Computed values

[PBE+D3(BJ)] GeSi2O6 (C222, No. 21), pressure: 3 GPa: electron effective mass m* = 0.56 mₑ
[optB88-vdW] Ca2BiTaO6 (I4/m, No. 87), pressure: 2 GPa: electron effective mass m* = 0.61 mₑ
[PBEsol] ZrSiN2O (Cc): electron effective mass m* = 2.19 mₑ
[PBE+D3(BJ)] Rb2Li2TeSe3 (P3m1, No. 156), pressure: 0.5 GPa: electron effective mass m* = 0.40 mₑ
[LDA] Li2TaSbO6 (R3, No. 146): electron effective mass m* = 0.71 mₑ
[GFN1-xTB (tight binding)] ordered WSe0.25S1.75 (Cm, No. 8), -1.2% isotropic strain within the (100) plane (remark: doubtful): electron effective mass m* = 0.71 mₑ
[PBE] La2ScAlO6 (I4/m), +3% biaxial strain in the (001) plane, other dimensions held: electron effective mass m* = 0.77 mₑ
[PBE] ZrSi4GeN8 (I-4, No. 82), +1.6% isotropic strain within the (001) plane: electron effective mass m* = 0.45 mₑ
[r²SCAN] In2GaAl2Sb5 (Cm), -4.5% biaxial strain in the (001) plane: electron effective mass m* = 0.15 mₑ
[PBE] Sn3Se4S2, freestanding sheet, -1% in-plane uniaxial strain perpendicular to the shortest lattice vector: electron effective mass m* = 0.35 mₑ
[rVV10] WSeTe (Cm): electron effective mass m* = 0.59 mₑ
[PBE] RbLaHf2S6 (P4/mmm, No. 123): electron effective mass m* = 0.25 mₑ
[GFN1-xTB (tight binding)] ZrMoS4 (P-6m2) (remark: doubtful: it relaxed to a cell whose proportions differ from the given one's by over 8%): electron effective mass m* = 6.55 mₑ
[LAK] Pb2ZrTiO6 (P4/mmm, No. 123), pressure: 5 GPa (remark: doubtful): electron effective mass m* = 0.85 mₑ
[PBE+D3(BJ)] Sb4Se3SI4 (Pm, No. 6), +2% axial strain in the [100] direction: electron effective mass m* = 0.31 mₑ
[PBEsol] In3Al2BN6 (P31m): electron effective mass m* = 0.15 mₑ
[vdW-DF-C09] WMo3Se3Te5 (P3m1, No. 156): electron effective mass m* = 0.70 mₑ
[PBEsol] MnNiF4 (Cmmm, No. 65), -1% isotropic strain within the (001) plane (remark: doubtful): electron effective mass m* = 2.03 mₑ
[PBE] Hf3ZrO8 (P1), +1.5% biaxial strain in the (001) plane, other dimensions held: electron effective mass m* = 2.17 mₑ
[LDA] Ca2AlTaO6 (I4/m, No. 87), pressure: 4 GPa: electron effective mass m* = 1.25 mₑ
[PBE] rock-salt PbSe (Fm-3m), +2% biaxial strain in the (111) plane, other dimensions held: electron effective mass m* = 0.14 mₑ [expt.: unstrained PbSe (NaCl type, Fm-3m): electron mass 0.3 m_e (300 K, density-of-states)]
[PBE] Ga2AlP3 (P3m1, No. 156), +2.4% [11-20]/[1-100] shear strain: electron effective mass m* = 0.39 mₑ
[PBE] ordered Ge0.5Si0.5O2 (Pmn21, No. 31), (001) plane strained biaxially by +2.4%, remaining dimensions unchanged: electron effective mass m* = 0.31 mₑ
[r²SCAN] InI (Cmcm), -1.6% uniaxial strain along [010]: electron effective mass m* = 0.25 mₑ
[r2SCAN+D3(BJ)] SnPbS4 (P3m1, No. 156): electron effective mass m* = 0.41 mₑ
[GFN1-xTB (tight binding)] α-Si3N4 (P31c, No. 159), +2.4% axial strain in the [11-20] direction: electron effective mass m* = 0.82 mₑ [expt.: Si3N4 (amorphous): electron mass 0.5 m_e (film, approximate value)]
[PBE] HgInGaTe4 (I-4), +0.75% biaxial strain in the (001) plane: electron effective mass m* = 0.08 mₑ
[PBE] GeSi3O8 (P3): electron effective mass m* = 0.71 mₑ
[PBE] InGa2Al3N6 (Cm, No. 8), -1.2% isotropic strain within the (010) plane: electron effective mass m* = 0.22 mₑ
[PBE+D3(BJ)] ordered Sn0.5Si0.5O2 (C2, No. 5), -1.2% isotropic strain within the (010) plane: electron effective mass m* = 0.60 mₑ
[mBJ] Mg4ZnCdO6 (Pm, No. 6), -0.5% isotropic strain within the (001) plane: electron effective mass m* = 0.40 mₑ
[vdW-DF-cx] Cs3Cl2Br (Immm), -3.6% uniaxial strain along [100]: electron effective mass m* = 0.39 mₑ